DFT results

Q: What does r²SCAN give for Tc replacing Hf in m-hafnia (spin state with total moment 0 μB for defect charge +3 and 1 μB for defect charge +2) (remark: the host also self-traps holes; such barriers missed their lab check, and real ones can be far lower)?
A: The classical barrier to hole trapping by the defect in charge state +2, from configuration-coordinate curves is 0.16 eV and the Marcus activation energy for hole capture by the defect in charge state +2 is 0.16 eV.